With RPBE on rescaled r2SCAN geometries, we obtain for a free-standing [111] nanowire (d = 1.49 nm) of NiAl [No. 221] (74 atoms per repeat, as Al37Ni37) (remark: not checked against measurements) an energy per atom relative to the bulk crystal at 0 K of 0.329 eV atom⁻¹ and an energy relative to bulk, normalised to the nominal surface area (T = 0 K) of 1.62 J/m^2.
Calculations on a free-standing [100] nanowire (d = 0.96 nm) of CoAl [No. 221] (18 atoms per repeat, as Al9Co9) with r2SCAN on rescaled PBEsol geometries (remark: not checked against measurements) yield an energy per atom relative to the bulk crystal at 0 K of 0.801 eV atom⁻¹ and an energy relative to bulk, normalised to the nominal surface area (T = 0 K) of 2.73 J/m^2.
With DFT (r2SCAN), we obtain for an unsupported (100) film with a thickness of 0.96 nm, made of Ir [No. 225] (5 atomic layers) (remark: not checked against measurements) an energy per atom relative to the bulk crystal at 0 K of 0.577 eV atom⁻¹ and an energy relative to bulk, normalised to the nominal surface area (T = 0 K) of 3.11 J/m^2.
With PBEsol on rescaled r2SCAN geometries, we obtain for a free-standing [110] nanowire (d = 1.28 nm) of TaAs [No. 109] (36 atoms per repeat, as Ta18As18) (remark: not checked against measurements; partly reconstructed from the ideal cut) an energy per atom relative to the bulk crystal at 0 K of 0.586 eV atom⁻¹ and an energy relative to bulk, normalised to the nominal surface area (T = 0 K) of 1.75 J/m^2.
Calculations on a free-standing [0001] nanowire (d = 0.87 nm) of WC [No. 187] (16 atoms per repeat, as W8C8) with RPBE on rescaled r2SCAN geometries (remark: not checked against measurements) yield an energy per atom relative to the bulk crystal at 0 K of 0.978 eV atom⁻¹ and an energy relative to bulk, normalised to the nominal surface area (T = 0 K) of 3.20 J/m^2.
Calculations on a free-standing 2.35 nm diameter [100] nanowire of Al [Fm-3m] (109 atoms per repeat) with DFT (r2SCAN) (remark: not checked against measurements) yield an energy per atom relative to the bulk crystal at 0 K of 0.199 eV atom⁻¹ and an energy relative to bulk, normalised to the nominal surface area (T = 0 K) of 1.18 J/m^2.
With PBEsol on rescaled r2SCAN geometries, we obtain for a free-standing 0.89 nm thick (100) film of Cu [Fm-3m] (5 atomic layers) (remark: not checked against measurements) an energy per atom relative to the bulk crystal at 0 K of 0.282 eV atom⁻¹ and an energy relative to bulk, normalised to the nominal surface area (T = 0 K) of 1.78 J/m^2.
Calculations on a free-standing 0.62 nm thick (100) film of Au [Fm-3m] (3 atomic layers) with PBEsol on rescaled r2SCAN geometries (remark: not checked against measurements) yield an energy per atom relative to the bulk crystal at 0 K of 0.417 eV atom⁻¹ and an energy relative to bulk, normalised to the nominal surface area (T = 0 K) of 1.20 J/m^2.
With PBEsol on rescaled r2SCAN geometries, we obtain for an unsupported (110) film with a thickness of 1.48 nm, made of IrAl [No. 221] (7 atomic layers) (remark: not checked against measurements) an energy per atom relative to the bulk crystal at 0 K of 0.231 eV atom⁻¹ and an energy relative to bulk, normalised to the nominal surface area (T = 0 K) of 2.04 J/m^2.
With RPBE on rescaled r2SCAN geometries, we obtain for a free-standing [111] nanowire (d = 0.96 nm) of RhAl [No. 221] (28 atoms per repeat, as Al14Rh14) (remark: not checked against measurements) an energy per atom relative to the bulk crystal at 0 K of 0.692 eV atom⁻¹ and an energy relative to bulk, normalised to the nominal surface area (T = 0 K) of 1.95 J/m^2.
With PBEsol on rescaled r2SCAN geometries, we obtain for a free-standing [2-1-10] nanowire (d = 1.51 nm) of Ru [No. 194] (36 atoms per repeat) (remark: not checked against measurements) an energy per atom relative to the bulk crystal at 0 K of 0.768 eV atom⁻¹ and an energy relative to bulk, normalised to the nominal surface area (T = 0 K) of 3.48 J/m^2.
Calculations on a free-standing [100] nanowire (d = 1.01 nm) of Mo [No. 229] (16 atoms per repeat) with DFT (r2SCAN) (remark: not checked against measurements) yield an energy per atom relative to the bulk crystal at 0 K of 1.253 eV atom⁻¹ and an energy relative to bulk, normalised to the nominal surface area (T = 0 K) of 3.22 J/m^2.
Calculations on a free-standing [111] nanowire (d = 0.42 nm) of Mo3Si [No. 223] (8 atoms per repeat, as Mo6Si2) with DFT (r2SCAN) (remark: not checked against measurements; partly reconstructed from the ideal cut) yield an energy per atom relative to the bulk crystal at 0 K of 2.424 eV atom⁻¹ and an energy relative to bulk, normalised to the nominal surface area (T = 0 K) of 2.79 J/m^2.
Calculations on a free-standing 0.64 nm diameter [0001] nanowire of Os [P63/mmc] (10 atoms per repeat) with DFT (r2SCAN) (remark: not checked against measurements; magnetic here, unlike the bulk, perhaps spuriously) yield an energy per atom relative to the bulk crystal at 0 K of 2.249 eV atom⁻¹ and an energy relative to bulk, normalised to the nominal surface area (T = 0 K) of 4.13 J/m^2.
Calculations on a free-standing [110] nanowire (d = 0.74 nm) of Pt [No. 225] (8 atoms per repeat) with r2SCAN on rescaled PBEsol geometries (remark: not checked against measurements) yield an energy per atom relative to the bulk crystal at 0 K of 1.070 eV atom⁻¹ and an energy relative to bulk, normalised to the nominal surface area (T = 0 K) of 2.09 J/m^2.
With DFT (r2SCAN), we obtain for an unsupported (10-10) film with a thickness of 1.68 nm, made of MoP [No. 187] (12 atomic layers, unlike faces with the top one P-terminated) (remark: not checked against measurements) an energy per atom relative to the bulk crystal at 0 K of 0.244 eV atom⁻¹ and an energy relative to bulk, normalised to the nominal surface area (T = 0 K) of 2.28 J/m^2.
With RPBE on rescaled r2SCAN geometries, we obtain for a free-standing 0.99 nm diameter [10-10] nanowire of TaN [P-6m2] (36 atoms per repeat, as Ta18N18) (remark: not checked against measurements) an energy per atom relative to the bulk crystal at 0 K of 0.819 eV atom⁻¹ and an energy relative to bulk, normalised to the nominal surface area (T = 0 K) of 2.95 J/m^2.
With RPBE on rescaled r2SCAN geometries, we obtain for an unsupported (111) film with a thickness of 4.03 nm, made of Ag [No. 225] (17 atomic layers) (remark: not checked against measurements) an energy per atom relative to the bulk crystal at 0 K of 0.031 eV atom⁻¹ and an energy relative to bulk, normalised to the nominal surface area (T = 0 K) of 0.54 J/m^2.
Calculations on a free-standing 0.56 nm diameter [111] nanowire of Rh [Fm-3m] (12 atoms per repeat) with PBEsol on rescaled r2SCAN geometries (remark: not checked against measurements) yield an energy per atom relative to the bulk crystal at 0 K of 1.887 eV atom⁻¹ and an energy relative to bulk, normalised to the nominal surface area (T = 0 K) of 3.14 J/m^2.
Calculations on an unsupported (111) film with a thickness of 0.5 nm, made of TiSi2 [No. 70] (with a the shortest axis and c the longest, 8 atomic layers, both faces Si-terminated and cut 0.28 Å above the next Si layer) with DFT (r2SCAN) (remark: not checked against measurements; partly reconstructed from the ideal cut) yield a per-atom excess energy E_exc vs. bulk (0 K, extra atoms vs. diamond Si) of 0.622 eV atom⁻¹ and an excess energy normalized by nominal surface area (T = 0 K, extra atoms referred to diamond-phase Si) of 1.77 J/m^2.
Calculations on an unsupported (110) film with a thickness of 0.72 nm, made of Al3Sc [No. 221] (5 atomic layers, both faces Al-terminated) with PBEsol on rescaled r2SCAN geometries (remark: not checked against measurements) yield an excess energy with respect to bulk at 0 K with metallic aluminum as the reference for surplus atoms of 0.426 eV atom⁻¹ and a 0 K surface excess energy per nominal area with a metallic Al reservoir for off-stoichiometric atoms of 1.45 J/m^2.
Calculations on a free-standing 1.7 nm thick (100) film of CuAl2 [I4/mcm] (17 atomic layers, both faces Al-terminated and cut 1.09 Å above the next Al layer) with RPBE on rescaled r2SCAN geometries (remark: not checked against measurements) yield an excess energy with respect to bulk at 0 K with metallic aluminum as the reference for surplus atoms of 0.117 eV atom⁻¹ and a 0 K surface excess energy per nominal area with a metallic Al reservoir for off-stoichiometric atoms of 1.07 J/m^2.
Calculations on a free-standing [110] nanowire (d = 0.61 nm) of ZrN [No. 225] (8 atoms per repeat, as Zr4N4) with DFT (r2SCAN) (remark: not checked against measurements; magnetic here, unlike the bulk, perhaps spuriously) yield an energy per atom relative to the bulk crystal at 0 K of 1.191 eV atom⁻¹ and an energy relative to bulk, normalised to the nominal surface area (T = 0 K) of 2.44 J/m^2.
Calculations on a free-standing [110] nanowire (d = 0.81 nm) of NiSi2 [No. 225] (15 atoms per repeat, as Ni5Si10) with DFT (r2SCAN) (remark: not checked against measurements; magnetic here, unlike the bulk, perhaps spuriously) yield an energy per atom relative to the bulk crystal at 0 K of 0.664 eV atom⁻¹ and an energy relative to bulk, normalised to the nominal surface area (T = 0 K) of 1.65 J/m^2.